Relaxed structures from a DFT study of a free-standing 0.79 nm diameter [10-10] nanowire of Al3Ir (P63/mmc); 24 atoms per repeat

They can include metastable forms, forms that only their symmetry keeps from distorting, and reference structures, such as a clean host or a free molecule. Many lattices were held, and may come from another functional.

A wire (18 Al and 6 Ir atoms), relaxed in PBEsol:
24
Lattice="7.3947 0 0 0 18.8 0 0 -9.4 16.2813" pbc="T F F"
Al 1.158 2.933 5.047
Al 1.154 6.484 5.032
Al 5.231 4.71 5.132
Ir 2.721 4.715 6.113
Al 3.867 2.5 6.31
Ir 6.363 2.761 6.307
Ir 6.369 6.664 6.299
Al 3.877 6.924 6.297
Al 0.244 4.712 6.722
Al 1.273 2.188 7.61
Al 1.301 7.203 7.605
Al 4.994 4.712 7.702
Al 2.386 4.691 8.584
Al 6.093 2.198 8.671
Al 6.122 7.217 8.664
Al 7.139 4.69 9.577
Al 3.507 2.473 9.978
Ir 1.015 2.734 9.979
Ir 1.024 6.64 9.971
Al 3.522 6.899 9.981
Ir 4.662 4.681 10.171
Al 6.226 2.9 11.245
Al 2.153 4.686 11.151
Al 6.219 6.484 11.227

A wire (18 Al and 6 Ir atoms), relaxed in PBEsol:
24
Lattice="7.3947 0 0 0 18.8 0 0 -9.4 16.2813" pbc="T F F"
Al 1.159 2.931 5.039
Al 1.159 6.469 5.039
Al 5.227 4.7 5.138
Ir 2.73 4.7 6.098
Al 3.871 2.484 6.35
Ir 6.373 2.752 6.31
Ir 6.372 6.649 6.31
Al 3.871 6.916 6.35
Al 0.251 4.7 6.726
Al 1.288 2.175 7.609
Al 1.288 7.226 7.61
Al 5.007 4.7 7.712
Al 2.388 4.7 8.569
Al 6.107 2.175 8.672
Al 6.106 7.226 8.672
Al 7.143 4.7 9.555
Al 3.523 2.484 9.932
Al 3.523 6.916 9.932
Ir 1.022 2.751 9.971
Ir 1.022 6.648 9.972
Ir 4.665 4.7 10.183
Al 2.167 4.699 11.143
Al 6.235 2.932 11.242
Al 6.236 6.469 11.243

A wire (18 Al and 6 Ir atoms), relaxed in r2SCAN:
24
Lattice="7.3947 0 0 0 18.8 0 0 -9.4 16.2813" pbc="T F F"
Al 1.216 2.733 5.081
Al 5.199 4.7 5.089
Al 1.217 6.668 5.082
Al 3.873 2.518 6.109
Al 3.874 6.882 6.109
Ir 2.67 4.7 6.191
Ir 6.346 2.722 6.265
Ir 6.347 6.678 6.266
Al 0.208 4.7 6.437
Al 1.254 2.327 7.635
Al 4.982 4.699 7.634
Al 1.254 7.074 7.636
Al 6.139 2.325 8.645
Al 2.411 4.7 8.648
Al 6.138 7.073 8.646
Al 7.186 4.7 9.843
Ir 1.049 2.722 10.015
Ir 1.049 6.678 10.016
Ir 4.725 4.7 10.091
Al 3.522 2.519 10.171
Al 3.522 6.882 10.173
Al 6.179 2.732 11.199
Al 2.195 4.7 11.193
Al 6.18 6.668 11.2
